Q: What does transition-state theory on rev-vdW-DF2//r²SCAN+rVV10 give for the reaction [C4H9S]* + MoO2Cl2 → Cl* + [C4H9S]MoO2Cl at a full inhibitor layer of butanethiol (bound by BuSH + F* → C4H9S* + HF; 4.2 per nm²), less one molecule per cell, on a-HfO2 with 6.7 F/nm² (1.19 nm² slab cell, gas phase at 10 Pa) (remark: not checked against measurements; from a constrained structure, not a true saddle; one patch of a glass that a learned potential made; other bonds change too; the slab has a lower form; the true top may be higher; with estimated vibrations)?
A: The log10 of the net rate per site in s⁻¹, ignoring competing reactions (250 °C) is 0.2, the log10 of the net rate per site in s⁻¹, ignoring competing reactions (400 °C) is 0.0 and the log10 of the net rate per site in s⁻¹, ignoring competing reactions (550 °C) is -0.2.